Simulation summary

A neutral gallium vacancy (VGa) (next to 4 Sb) in Ga$_{3}$Al$_{4}$P$_{3}$Sb$_{4}$ (space group Cm) (42-atom supercell, referenced to the pure elements) was studied in PBEsol (remark: doubtful), where its formation energy E$_{f}$ equals 1.9 eV.
Within r²SCAN+SOC, neutral interstitial tellurium (Te$_{i}$) in Na$_{2}$AcSbTe$_{4}$ (space group P2/m) (32-atom supercell, referenced to the pure elements) (remark: doubtful: it includes the strain energy of another functional's geometry) is found to have a formation energy E$_{f}$ of 0.6 eV.
Within PET-OMAD-S (machine-learned potential), a neutral germanium vacancy (VGe) (site 2 of 8) in TaW$_{2}$MoGe$_{8}$ (space group Pm) (24-atom supercell, referenced to the pure elements) is found to have a formation energy E$_{f}$ of 1.6 eV.
Neutral antimony on the palladium site (SbPd) in LaPdNiSb$_{2}$ (space group P4/nmm) (30-atom supercell, referenced to the pure elements) was studied in MACE-MPA-0 (machine-learned potential), where its formation energy E$_{f}$ equals 2.3 eV.
Within OFR2, a neutral nickel vacancy (VNi) in NiAl$_{4}$ (space group I4/mmm) (45-atom host supercell, Al-rich regime) (remark: doubtful: it includes the strain energy of another functional's geometry) is found to have a formation energy E$_{f}$ of 0.1 eV.
Neutral scandium on the indium site (ScIn) (site 1 of 2) in YSc$_{3}$In$_{2}$N$_{6}$ (space group P3m1) (48-atom supercell, referenced to the pure elements) was studied in PET-MAD-S 1.6 (machine-learned potential), where its formation energy E$_{f}$ equals -4.4 eV.
Within HSE06, neutral interstitial cesium (Cs$_{i}$) in CsPbBiCl$_{6}$ (space group P312) (27-atom supercell, referenced to the pure elements) (remark: doubtful: it includes the strain energy of another functional's geometry) is found to have a formation energy E$_{f}$ of -0.5 eV.
Neutral copper on the antimony site (CuSb) in Cu$_{3}$SbTe$_{4}$ (space group I-42m) (40-atom supercell, referenced to the pure elements) was studied in HSE06 (remark: doubtful: it includes the strain energy of another functional's geometry), where its formation energy E$_{f}$ equals 1.0 eV.
Neutral interstitial iodine (I$_{i}$) in SrHOI (space group P6$_{3}$mc) (32-atom supercell, referenced to the pure elements) was studied in HSE06, where its formation energy E$_{f}$ equals 2.3 eV.
A neutral copper interstitial (Cu$_{i}$) in In$_{6}$AlAs$_{5}$Sb$_{2}$ (space group P1) (28-atom supercell, referenced to the pure elements) was studied in PBEsol+D3 (remark: doubtful: it includes the strain energy of another functional's geometry), where its formation energy E$_{f}$ equals 1.8 eV.
Within LDA, neutral ruthenium on the tantalum site (RuTa) in Ta$_{2}$W$_{2}$Ru (space group I4/mmm) (25-atom supercell, referenced to the pure elements) (remark: doubtful: it includes the strain energy of another functional's geometry) is found to have a formation energy E$_{f}$ of 1.4 eV.
A neutral rubidium vacancy (VRb) in Rb$_{2}$CdPb (space group Cmcm) (32-atom supercell, referenced to the pure elements) was studied in PET-OMat-S+D3(BJ) (machine-learned potential), where its formation energy E$_{f}$ equals 0.9 eV.
A neutral zinc vacancy (VZn) (site 5 of 5) in Hg$_{2}$Zn$_{5}$Se$_{2}$Te$_{5}$ (space group P1) (28-atom supercell, referenced to the pure elements) was studied in LDA (remark: doubtful: it includes the strain energy of another functional's geometry), where its formation energy E$_{f}$ equals 2.2 eV.
Within PBEsol, a neutral Cl vacancy in MgInCl3 (space group Pm-3m) (40-atom cell, from the pure elements) is found to have a formation energy E$_{f}$ of 4.1 eV.
A neutral platinum vacancy (VPt) in TiWCoPt (space group Pmmm) (32-atom supercell, referenced to the pure elements) was studied in LDA (remark: doubtful: it includes the strain energy of another functional's geometry), where its formation energy E$_{f}$ equals 4.4 eV.
Within HSE06+D3(BJ), a neutral tellurium vacancy (VTe) (site 2 of 3) in Sb$_{3}$AsTe$_{3}$ (space group C2/m) (42-atom supercell, referenced to the pure elements) (remark: doubtful: it includes the strain energy of another functional's geometry) is found to have a formation energy E$_{f}$ of 2.2 eV.
A neutral Ge-on-Pt antisite in PtGaGe (space group F-43m) (24-atom cell, from the pure elements) was studied in LDA (remark: doubtful: it includes the strain energy of another functional's geometry), where its formation energy E$_{f}$ equals 1.9 eV.
Within r²SCAN, a neutral aluminum vacancy (VAl) (site 1 of 3) in Sr$_{2}$CaAl$_{9}$ (space group R-3m) (48-atom supercell, referenced to the pure elements) (remark: doubtful) is found to have a formation energy E$_{f}$ of 1.1 eV.
A neutral hydrogen interstitial (H$_{i}$) in Ca$_{3}$N (space group P6$_{3}$/mcm) (24-atom host supercell, Ca-rich regime) was studied in r²SCAN, where its formation energy E$_{f}$ equals -0.7 eV.
A neutral Zr-on-In antisite (site 1 of 2) in Zr12In3Ga (space group P4/mmm) (32-atom cell, from the pure elements) was studied in SOGGA11 (remark: doubtful: it includes the strain energy of another functional's geometry), where its formation energy E$_{f}$ equals 1.7 eV.
A neutral S-on-Se antisite (site 7 of 7) in V2Pt2SSe7 (space group Pm) (24-atom cell, from the pure elements) was studied in rVV10, where its formation energy E$_{f}$ equals -0.3 eV.
Within vdW-DF-cx, a neutral As-on-In antisite in InGa3PAs3 (space group Pmm2) (32-atom cell, from the pure elements) (remark: doubtful: it includes the strain energy of another functional's geometry) is found to have a formation energy E$_{f}$ of 1.8 eV.
Within PBEsol, a neutral Cu-on-Ni antisite in ScNi4Cu (space group F-43m) (24-atom cell, from the pure elements) is found to have a formation energy E$_{f}$ of 0.1 eV.
Within BLYP, a neutral P interstitial in In7GaP4As4 (space group Pmm2) (32-atom cell, from the pure elements) (remark: doubtful: it includes the strain energy of another functional's geometry) is found to have a formation energy E$_{f}$ of 3.4 eV.
A neutral hydrogen interstitial (H$_{i}$) in Rb$_{2}$AgCuBr$_{4}$Cl$_{2}$ (space group I4/mmm) (40-atom supercell, referenced to the pure elements) was studied in r²SCAN (remark: doubtful), where its formation energy E$_{f}$ equals 0.2 eV.
Within PBEsol, neutral interstitial sulfur (S$_{i}$) in BeCdSSe (space group P3m1) (36-atom supercell, referenced to the pure elements) is found to have a formation energy E$_{f}$ of 0.3 eV.
A neutral tungsten vacancy (Vac$_{W}$) (site 4 of 4) in VW$_{4}$CN$_{4}$ (space group P3m1) (40-atom supercell, referenced to the pure elements) was studied in BLYP (remark: doubtful: it includes the strain energy of another functional's geometry), where its formation energy E$_{f}$ equals -2.3 eV.
Neutral tungsten on the molybdenum site (WMo) (site 1 of 4) in ordered W$_{0.375}$Mo$_{0.625}$ (space group P4mm) (32-atom host supercell, W-rich regime) was studied in optPBE-vdW (remark: doubtful: it includes the strain energy of another functional's geometry), where its formation energy E$_{f}$ equals 0.0 eV.
Neutral aluminum on the magnesium site (AlMg) in CaMgAl$_{4}$ (space group F-43m) (48-atom supercell, referenced to the pure elements) was studied in PET-MAD-S 1.6 (machine-learned potential), where its formation energy E$_{f}$ equals 0.6 eV.
A neutral rhodium vacancy (VRh) (site 3 of 3) in Y$_{4}$Rh$_{3}$Pt (space group P4/mmm) (32-atom supercell, referenced to the pure elements) was studied in r²SCAN+SOC (remark: doubtful: it includes the strain energy of another functional's geometry), where its formation energy E$_{f}$ equals 1.5 eV.
Neutral nickel on the aluminum site (NiAl) in MgNi$_{2}$Al (space group Fm-3m) (32-atom supercell, referenced to the pure elements) was studied in LDA (remark: doubtful: it includes the strain energy of another functional's geometry), where its formation energy E$_{f}$ equals 1.7 eV.
Within PBEsol, a neutral silicon vacancy (VSi) (site 2 of 5) in Ge$_{5}$Si$_{7}$ (space group P2) (48-atom host supercell, Ge-rich regime) is found to have a formation energy E$_{f}$ of 3.0 eV.